- corundum-type Ga2O3, interstitial Si (Si(i)), chemical potentials referenced to the elemental phases: r²SCAN with HSE06 band edges (remark: a lower state may be missing; an unsure finite-size correction; not checked against measurements) formation energy with Fermi level in mid gap -2.29 eV, most stable charge with Fermi level in mid gap 4 e
- rutile SnO2 (P4_2/mnm), K on the Sn site (KSn), chemical potentials referenced to the elemental phases: HSE06 (remark: not checked against measurements) formation energy with Fermi level in mid gap 9.60 eV, most stable charge with Fermi level in mid gap -1 e, formation energy with Fermi level at valence band top (charge +1) 9.23 eV, formation energy with Fermi level at valence band top (charge 0) 9.84 eV, formation energy with Fermi level at valence band top (charge -1) 11.03 eV, formation energy with Fermi level at valence band top (charge -2) 12.50 eV
- triclinic ordered Hf0.5Zr0.5O2 (P-1), Si on the Zr site (SiZr), ordered alloy, chemical potentials referenced to the elemental phases: r²SCAN with HSE06 band edges (remark: not checked against measurements) formation energy with Fermi level in mid gap 4.72 eV, most stable charge with Fermi level in mid gap 0.00 e
- zircon-type HfSiO4, C on the Si site (CSi), chemical potentials referenced to the elemental phases: r²SCAN with HSE06 band edges (remark: not checked against measurements) formation energy with Fermi level in mid gap 6.38 eV, most stable charge with Fermi level in mid gap 0.00 e
- 2H-MoS2 (P63/mmc), K on Mo's site, with the pure elements as reservoirs: r²SCAN+rVV10 with HSE06 band edges (remark: not converged with the cell's size; a lower state may be missing; not checked against measurements) formation energy with Fermi level in mid gap 6.97 eV, most stable charge with Fermi level in mid gap -2 e
- sapphire (Al2O3), C on the O site (CO), chemical potentials referenced to the elemental phases: rev-vdW-DF2 with HSE06 band edges (remark: not checked against measurements) formation energy with Fermi level in mid gap 9.73 eV, most stable charge with Fermi level in mid gap -1 e
- cubic Y2O3, Ag on the Y site (AgY), Wyckoff site 8a, coordination number 6 with O ligands, mean distance 2.28 Å, each chemical potential equal to the energy per atom of the pure element: r²SCAN with HSE06 band edges (remark: not checked against measurements) formation energy with Fermi level in mid gap 9.54 eV, most stable charge with Fermi level in mid gap -2 e
- ZnO, interstitial Mn (Mn(i)), chemical potentials referenced to the elemental phases: rev-vdW-DF2 with HSE06 band edges (remark: a lower state may be missing; not checked against measurements) formation energy with Fermi level in mid gap 0.95 eV, most stable charge with Fermi level in mid gap 2 e
- cubic ordered In0.75Al0.25As (P-43m), interstitial Cu (Cu(i)), ordered alloy, chemical potentials referenced to the elemental phases: HSE06 (remark: a lower state may be missing; not checked against measurements) formation energy with Fermi level in mid gap 0.66 eV, most stable charge with Fermi level in mid gap 1 e, formation energy with Fermi level at valence band top (charge +1) 0.14 eV
- ZrO2 (Pca21), Cr on Zr's site, with the pure elements as reservoirs: rev-vdW-DF2 with HSE06 band edges (remark: not checked against measurements) formation energy with Fermi level in mid gap 5.50 eV, most stable charge with Fermi level in mid gap -1 e
- cubic perovskite SrTiO3, P on the Sr site (PSr), chemical potentials referenced to the elemental phases: r²SCAN with HSE06 band edges (remark: not checked against measurements) formation energy with Fermi level in mid gap 2.44 eV, most stable charge with Fermi level in mid gap 3 e
- alpha-SnO (P4/nmm), Br on O's site, with the pure elements as reservoirs: r²SCAN+rVV10 with HSE06 band edges (remark: an unsure finite-size correction; not converged with the cell's size; not checked against measurements) formation energy with Fermi level in mid gap 4.49 eV, most stable charge with Fermi level in mid gap 1 e
- YAG (Y3Al5O12) (Ia-3d), Si on the Al site (SiAl), Wyckoff position 24d, 4 O neighbors, mean distance 1.77 Å, chemical potentials referenced to the elemental phases (Δμi = 0): rev-vdW-DF2 with HSE06 band edges (remark: not checked against measurements) formation energy with Fermi level in mid gap 0.01 eV, most stable charge with Fermi level in mid gap 1 e
- normal spinel MgAl2O4, As on the Mg site (AsMg), chemical potentials referenced to the elemental phases: rev-vdW-DF2 with HSE06 band edges (remark: not checked against measurements) formation energy with Fermi level in mid gap 6.11 eV, most stable charge with Fermi level in mid gap 1 e
- monoclinic ordered In0.125Al0.875N (Cm), interstitial P (P(i)), ordered alloy, chemical potentials referenced to the elemental phases: r²SCAN with HSE06 band edges (remark: a lower state may be missing; not checked against measurements) formation energy with Fermi level in mid gap 6.03 eV, most stable charge with Fermi level in mid gap 1 e
- B-Ta2O5 (C2/c), interstitial K, with the pure elements as reservoirs: HSE06 (remark: a lower state may be missing; not checked against measurements) formation energy with Fermi level in mid gap 0.23 eV, most stable charge with Fermi level in mid gap 1 e, formation energy with Fermi level at valence band top (charge +1) -2.15 eV, formation energy with Fermi level at valence band top (charge 0) 2.43 eV
- GaSb, C on the Ga site (CGa), chemical potentials referenced to the elemental phases: HSE06 (remark: an unsure finite-size correction; a lower state may be missing; not checked against measurements) formation energy with Fermi level in mid gap 4.72 eV, most stable charge with Fermi level in mid gap 1 e, formation energy with Fermi level at valence band top (charge +1) 4.28 eV, formation energy with Fermi level at valence band top (charge 0) 4.76 eV
- zinc-blende AlAs (F-43m), C on As's site, with the pure elements as reservoirs: r²SCAN with HSE06 band edges (remark: not checked against measurements) formation energy with Fermi level in mid gap 2.01 eV, most stable charge with Fermi level in mid gap -1 e
- ferroelectric orthorhombic HfO2, In on the Hf site (InHf), chemical potentials referenced to the elemental phases: r²SCAN with HSE06 band edges (remark: not checked against measurements) formation energy with Fermi level in mid gap 5.95 eV, most stable charge with Fermi level in mid gap -1 e
- 2H-WSe2 (P6_3/mmc), Nb on the W site (NbW), chemical potentials referenced to the elemental phases: rev-vdW-DF2 with HSE06 band edges (remark: not checked against measurements) formation energy with Fermi level in mid gap -1.40 eV, most stable charge with Fermi level in mid gap -1 e
- hexagonal La2O3, interstitial Ni (Ni(i)), chemical potentials referenced to the elemental phases: HSE06 (remark: a lower state may be missing; a hybrid suits this metal reservoir poorly; not checked against measurements) formation energy with Fermi level in mid gap 2.26 eV, most stable charge with Fermi level in mid gap 1 e, formation energy with Fermi level at valence band top (charge +4) -3.62 eV, formation energy with Fermi level at valence band top (charge +3) -3.42 eV, formation energy with Fermi level at valence band top (charge +2) -2.94 eV, formation energy with Fermi level at valence band top (charge +1) -0.38 eV
- cubic Sc2O3 (Ia-3), Ga on Sc's site, on the 8a site with 6 O neighbours at a mean 2.12 Å, with the pure elements as reservoirs: r²SCAN with HSE06 band edges (remark: a lower state may be missing; not checked against measurements) formation energy with Fermi level in mid gap 4.87 eV, most stable charge with Fermi level in mid gap 0.00 e
- monoclinic YAl3N4 (Cm), Mg on the Al site (MgAl), ordered-alloy cell, site 2a, N coordination number 4, mean distance to these N atoms 1.95 Å, with elemental reference states as the atomic chemical potentials: rev-vdW-DF2 with HSE06 band edges (remark: not checked against measurements) formation energy with Fermi level in mid gap 1.43 eV, most stable charge with Fermi level in mid gap -1 e
- cubic In2O3, Sc on the In site (ScIn), Wyckoff position 24d, 6 O neighbors, mean distance 2.19 Å, chemical potentials referenced to the elemental phases (Δμi = 0): HSE06 (remark: a hybrid suits this metal reservoir poorly; not checked against measurements) formation energy with Fermi level in mid gap -5.08 eV, most stable charge with Fermi level in mid gap 0.00 e, formation energy with Fermi level at valence band top (charge 0) -5.08 eV